DFT results

orthorhombic lead zirconate, Asᵢ defect, with the pure elements as reservoirs by HSE06 (remark: a lower state may be missing; an unsure finite-size correction; not checked against measurements) → formation energy in the +5 charge state with the Fermi level at the valence band maximum -6.49 eV
m-zirconia, Bᵢ defect, in the growth that favours it most, with chemical potentials relative to the elements of -0.18 eV for B by r2SCAN with HSE06 band edges (remark: a lower state may be missing; not checked against measurements) → formation energy in the -2 charge state with the Fermi level at the valence band maximum 13.40 eV, formation energy in the -3 charge state with the Fermi level at the valence band maximum 17.96 eV
MgZn₇Se₈ (F4̄3m), W_Zn defect, an ordered alloy, on the 4b site with 4 Se neighbours at a mean 2.47 Å, in the growth that favours it most, with chemical potentials relative to the elements of 0 eV for W and -0.79 eV for Zn by r2SCAN with HSE06 band edges (remark: not checked against measurements) → formation energy in the +2 charge state with the Fermi level at the valence band maximum 0.75 eV, formation energy in the +1 charge state with the Fermi level at the valence band maximum 2.13 eV, formation energy in the 0 charge state with the Fermi level at the valence band maximum 4.14 eV, formation energy in the -1 charge state with the Fermi level at the valence band maximum 7.12 eV, formation energy with the Fermi level at midgap 3.25 eV
BiSbTe₃ (P2/m), Mgᵢ defect, an ordered alloy, in the growth that favours it most, with chemical potentials relative to the elements of -1.83 eV for Mg by r2SCAN+rVV10 with HSE06 band edges (remark: an unsure finite-size correction; a lower state may be missing; not checked against measurements) → formation energy in the +2 charge state with the Fermi level at the valence band maximum 0.31 eV, formation energy with the Fermi level at midgap 0.91 eV
LiNbO3-type lithium tantalate, Ag_Li defect, in the growth that favours it most, with chemical potentials relative to the elements of 0 eV for Ag and -3.31 eV for Li by r2SCAN with HSE06 band edges (remark: not checked against measurements) → formation energy in the +4 charge state with the Fermi level at the valence band maximum -4.81 eV, formation energy in the +3 charge state with the Fermi level at the valence band maximum -3.82 eV, formation energy in the +2 charge state with the Fermi level at the valence band maximum -2.66 eV, formation energy in the +1 charge state with the Fermi level at the valence band maximum -0.90 eV, formation energy in the 0 charge state with the Fermi level at the valence band maximum 0.96 eV, formation energy with the Fermi level at midgap 0.96 eV
Zn₄SeS₃ (P4̄3m), vanadium dopant on a zinc site, an ordered alloy, in the growth that favours it most, with chemical potentials relative to the elements of -0.69 eV for V and 0 eV for Zn by r2SCAN with HSE06 band edges (remark: not checked against measurements) → formation energy in the +2 charge state with the Fermi level at the valence band maximum -0.38 eV, formation energy in the +1 charge state with the Fermi level at the valence band maximum -0.44 eV, formation energy in the 0 charge state with the Fermi level at the valence band maximum 1.32 eV, formation energy in the -1 charge state with the Fermi level at the valence band maximum 4.53 eV, formation energy in the -2 charge state with the Fermi level at the valence band maximum 7.88 eV, formation energy with the Fermi level at midgap 1.08 eV
molybdite (molybdenum trioxide), B_Mo defect, with the pure elements as reservoirs by HSE06 (remark: a hybrid suits this metal reservoir poorly; not checked against measurements) → formation energy in the -3 charge state with the Fermi level at the valence band maximum 12.17 eV
Ga₇AlAs₈ (F4̄3m), H_As defect, an ordered alloy, on the 16e site with 4 Ga neighbours at a mean 2.46 Å, in the growth that favours it most, with chemical potentials relative to the elements of -0.71 eV for H and -0.9 eV for As by r2SCAN with HSE06 band edges (remark: not checked against measurements) → formation energy in the +2 charge state with the Fermi level at the valence band maximum 2.04 eV, formation energy in the +1 charge state with the Fermi level at the valence band maximum 2.76 eV, formation energy in the 0 charge state with the Fermi level at the valence band maximum 3.15 eV, formation energy in the -1 charge state with the Fermi level at the valence band maximum 4.34 eV, formation energy in the -2 charge state with the Fermi level at the valence band maximum 5.32 eV, formation energy in the -3 charge state with the Fermi level at the valence band maximum 7.12 eV